DFT results

A slab model of the (100) surface of IrSr2O3 (thickness ≈ 7 Å, indices referred to the ordered cell, Rh substituted for the outermost Ir) was studied in DFT (PBEsol), where its total magnetic moment per atom equals 0.02 μB per atom.
The (010) surface of Cu4NiCo (Cm, #8) (3.7 Å thick film) was studied in hybrid DFT (HSE06), where its total magnetic moment per atom equals 0.50 μB per atom.
Co2ZnAl3 (P4/mmm) was studied in N12, where its total magnetic moment per atom equals 0.10 μB per atom.
Within AM05, the (010) surface of Co2PtNi4 (Imm2) (5.2 Å film) is found to have a total magnetic moment per atom of 0.99 μB per atom.
Within r²SCAN+rVV10, the (001) surface of FeYF6 (Fm-3m, #225) (8.2 Å thick film) is found to have a total magnetic moment per atom of 0.62 μB per atom.
Ni4Pt2Pd2Co (Imm2, #44) was studied in DFT (r2SCAN), where its total magnetic moment per atom equals 0.75 μB per atom.
Within DFT (PBEsol), the (11-20) surface of PtCoFe (P-6m2, #187) (6.1 Å thick film) is found to have a total magnetic moment per atom of 1.70 μB per atom.
Within DFT (r2SCAN), the (010) surface of Gd2Si2O7 (P21/c, #14) (11.0 Å thick film) is found to have a total magnetic moment per atom of 1.27 μB per atom.
Within hybrid DFT (HSE06), Fe8Mn3Si5 (Pm-3m, #221) is found to have a total magnetic moment per atom of 0.57 μB per atom.
Within DFT (r2SCAN), TiMn2AgLiSe6 (P312, #149) is found to have a total magnetic moment per atom of 0.73 μB per atom.
Within hybrid DFT (HSE06), the (010) surface of Ru2Ag3LiO6 (C2/m, #12) (4.4 Å thick film) is found to have a total magnetic moment per atom of 0.17 μB per atom.
Within DFT (PBEsol), Pt3CoIr4Sr8 (R3m, #160) is found to have a total magnetic moment per atom of 0.13 μB per atom.